Calculated properties

| Compound | Symmetry | Method | Mean atomic volume [Å^3/atom] |
|---|---|---|---|
| Ag2CdZn3Ga2S8 | P1 | HSE06 | 21.5 |